orthorhombic CdSiPAs (space group I212121) was studied in GGA-PBEsol (remark: doubtful), where its low-frequency dielectric constant equals 14.6.
Within GGA-PBEsol, cubic ZnTe (remark: doubtful) is found to have a low-frequency dielectric constant of 11.5. In the lab, it shows a static permittivity of 10.1 (300 K).
triclinic Ag2Al2Se2TeS (space group P1) (pressure: 2 GPa) was studied in r2SCAN meta-GGA, where its low-frequency dielectric constant equals 8.7.
Within r2SCAN+D3(BJ), Ca4H6BrCl (space group C2/m) (-0.75% biaxial strain in the (010) plane) is found to have a low-frequency dielectric constant of 12.3.
Within r2SCAN+D3(BJ)-ATM, monoclinic potassium cadmium tin sulfide K2CdSnS4 (space group C2) is found to have a low-frequency dielectric constant of 8.6.
Within r2SCAN meta-GGA, monoclinic barium indium phosphide Ba3In2P4 (space group C2/c) is found to have a low-frequency dielectric constant of 18.9.
monoclinic cesium magnesium arsenide CsMgAs (space group C2/m) was studied in r2SCAN meta-GGA (remark: doubtful), where its low-frequency dielectric constant equals 9.9.
CsRbKSb (space group F-43m) was studied in GGA-PBEsol (remark: doubtful), where its low-frequency dielectric constant equals 18.6.
rhombohedral scandium gallium aluminum nitride Sc2GaAl2N5 (space group R3m) (lattice parameters set to Sc2InAl2N5 values) was studied in r2SCAN meta-GGA, where its low-frequency dielectric constant equals 64.9.
Within GGA-PBEsol, cubic Ba2LuPO6 (space group Fm-3m) (+1.6% biaxial (001) strain at constant perpendicular cell length) is found to have a low-frequency dielectric constant of 25.2.
Within r2SCAN meta-GGA, orthorhombic lanthanum bismuth aluminum oxide LaBiAl2O6 (space group Imm2) is found to have a low-frequency dielectric constant of 53.9.
Within GGA-PBEsol, monoclinic calcium hafnium oxide Ca2Hf3O8 (space group C2/m) is found to have a low-frequency dielectric constant of 15.5.
Within r2SCAN+D3(BJ), monoclinic CsRbScInO4 (space group P2/m) is found to have a low-frequency dielectric constant of 17.4.
triclinic zinc titanium oxide ZnTiO3 (space group P-1) (+1% equibiaxial strain in (001)) was studied in GGA-PBEsol, where its low-frequency dielectric constant equals 19.6. Measurements on unstrained ZnTiO3 (ilmenite, R-3) find a static permittivity of 19 (ceramic, microwave, 10 GHz).
Within SOGGA, cubic ordered Rb0.5K0.5Cl (space group Fm-3m) is found to have a low-frequency dielectric constant of 8.3.
Within r2SCAN meta-GGA, monoclinic magnesium zirconium fluoride MgZrF6 (space group C2/m) (remark: doubtful: the cell's symmetry or starting geometry may have kept it from a lower structure) is found to have a low-frequency dielectric constant of 5.4.
orthorhombic YSF (space group Pnma) was studied in r2SCAN meta-GGA, where its low-frequency dielectric constant equals 11.3.
Within r2SCAN+D4, monoclinic Sr2P2O7 (space group C2/m) ([001], [010] shear strain component = +3.38%) is found to have a low-frequency dielectric constant of 8.3. Experimentally, unstrained Sr2P2O7 (α, Pnma) has a static permittivity of 7.1 (ceramic, microwave frequency).
tetragonal MgCdPbZnSe4 (space group I-4) (+1% strain applied along the [110] axis) was studied in r2SCAN meta-GGA, where its low-frequency dielectric constant equals 10.4.
Within GGA-PBEsol, cubic BaSrMgMoO6 (space group F-43m) is found to have a low-frequency dielectric constant of 32.4.
Within GGA-PBEsol, Cs3FCl2 (space group P-3m1) is found to have a low-frequency dielectric constant of 7.6.
Within GGA-PBEsol, tetragonal ordered Cs0.5Rb1.5Te (space group P-4m2) is found to have a low-frequency dielectric constant of 6.1.
tetragonal SiO2 (space group I-42d) (+1% strain applied along the [110] axis) was studied in r2SCAN+D3(BJ), where its low-frequency dielectric constant equals 3.8. Experimentally, unstrained SiO2 (amorphous, fused quartz) has a static permittivity of 3.9 (at 1 MHz).
Within r2SCAN meta-GGA, orthorhombic FrHO (space group Cmc21) is found to have a low-frequency dielectric constant of 13.2.